mitrofanovite Pt3Te4 (R-3m) by RPBE (remark: on (0001)) => EDL capacitance calculated with the RPBE functional 14.0 μF/cm², RPBE potential of zero charge U_PZC -0.35 V
Pd6B (C2/c) by RPBE (remark: on (001)) => EDL capacitance calculated with the RPBE functional 15.8 μF/cm², RPBE potential of zero charge U_PZC 0.14 V
kravtsovite (Ag2PdS) by RPBE (remark: on (110)) => EDL capacitance calculated with the RPBE functional 11.3 μF/cm², RPBE potential of zero charge U_PZC -0.60 V
As2CdSn2 (R-3m) by RPBE (remark: on (0001)) => EDL capacitance calculated with the RPBE functional 16.9 μF/cm², RPBE potential of zero charge U_PZC -0.60 V
InSb4Te7 (P-3m1) by RPBE (remark: on (0001)) => EDL capacitance calculated with the RPBE functional 11.5 μF/cm², RPBE potential of zero charge U_PZC -0.27 V
Pd12Sn3Ta (P4/mmm) by RPBE (remark: on (001)) => EDL capacitance calculated with the RPBE functional 17.7 μF/cm², RPBE potential of zero charge U_PZC -0.51 V
Ge5SbTe7 (Cm) by RPBE (remark: on (001)) => EDL capacitance calculated with the RPBE functional 13.8 μF/cm², RPBE potential of zero charge U_PZC -0.01 V
CdSnBiAs (R3m) by RPBE (remark: on (01−12)) => EDL capacitance calculated with the RPBE functional 15.6 μF/cm², RPBE potential of zero charge U_PZC -0.67 V
CdCoIn2 (P42/mnm) by RPBE (remark: on (111)) => EDL capacitance calculated with the RPBE functional 19.7 μF/cm², RPBE potential of zero charge U_PZC -0.82 V
Au4DyPd7 (P-1) by RPBE (remark: on (001)) => EDL capacitance calculated with the RPBE functional 13.8 μF/cm², RPBE potential of zero charge U_PZC 0.18 V
Ni20Sn3B6 (Fm-3m) by RPBE (remark: on (111)) => EDL capacitance calculated with the RPBE functional 16.7 μF/cm², RPBE potential of zero charge U_PZC -0.11 V
Bi2InS4 (R-3m) by RPBE (remark: on (0001)) => EDL capacitance calculated with the RPBE functional 12.2 μF/cm², RPBE potential of zero charge U_PZC 0.01 V
Au6Cu5 (Immm) by RPBE (remark: on (123)) => EDL capacitance calculated with the RPBE functional 15.8 μF/cm², RPBE potential of zero charge U_PZC 0.05 V
BPd5 (P21/c) by RPBE (remark: on (010)) => EDL capacitance calculated with the RPBE functional 15.3 μF/cm², RPBE potential of zero charge U_PZC 0.13 V
BiGa2Te3 (Immm) by RPBE (remark: on (001)) => EDL capacitance calculated with the RPBE functional 16.4 μF/cm², RPBE potential of zero charge U_PZC -0.26 V
hexagonal GePd2 (P-62m) by RPBE (remark: on (11−21)) => EDL capacitance calculated with the RPBE functional 16.1 μF/cm², RPBE potential of zero charge U_PZC -0.07 V
Ag5Pd6Sn (P2/m) by RPBE (remark: on (001)) => EDL capacitance calculated with the RPBE functional 16.1 μF/cm², RPBE potential of zero charge U_PZC -0.26 V
CdSnBiSb (R3m) by RPBE (remark: on (0001)) => EDL capacitance calculated with the RPBE functional 14.1 μF/cm², RPBE potential of zero charge U_PZC -0.73 V
Pd3Te4 (C2/m) by RPBE (remark: on (20−1)) => EDL capacitance calculated with the RPBE functional 13.1 μF/cm², RPBE potential of zero charge U_PZC -0.01 V
Cd2InPt (P63/mmc) by RPBE (remark: on (10−12)) => EDL capacitance calculated with the RPBE functional 18.4 μF/cm², RPBE potential of zero charge U_PZC -0.86 V
AuPdSn2 (P-3m1) by RPBE (remark: on (10−10)) => EDL capacitance calculated with the RPBE functional 21.1 μF/cm², RPBE potential of zero charge U_PZC -0.53 V
CuSb3Sn2 (Cc) by RPBE (remark: on (11−1)) => EDL capacitance calculated with the RPBE functional 13.3 μF/cm², RPBE potential of zero charge U_PZC -0.55 V
AuBiPd2 (Fm-3m) by RPBE (remark: on (110)) => EDL capacitance calculated with the RPBE functional 14.6 μF/cm², RPBE potential of zero charge U_PZC -0.24 V